Computed values

| Crystal | Case | Method | Lowest optical phonon at the zone centre (negative if imaginary) [cm⁻¹] |
|---|---|---|---|
| γ-TiAl | uniaxial ε_[001] = -3%, ε_⊥ = 0 | optB88-vdW | 279.4 |